Within DFT-r2SCAN, LaAc2GaN3 (space group R-3m) is found to have a K_0 of 91 GPa.
Within DFT-r2SCAN, a (2-1-16) slab of Er-Pd-Cu compound Er3PdCu (space group R3) is found to have a surface energy of 1.16 J m⁻².
Within DFT-r2SCAN, the (100) surface of Ti2Pd2Pt (space group Cmcm) is found to have a WF of 4.75 eV.
zinc-blende GaAs (space group F-43m) (gap: G0W0, wavelength: 589, thickness: 500) was studied in an independent-particle absorption spectrum (r2SCAN, shifted to G0W0's gap), where its calculated absorption onset relative to the band gap equals 0.05 eV, its refractive index at a wavelength of 589 nm equals 3.67 and its birefringence Δn at 589 nm equals 0.000. Experimentally, GaAs (F-43m) has a refractive index of 3.42 (at 1250 nm, 298 K).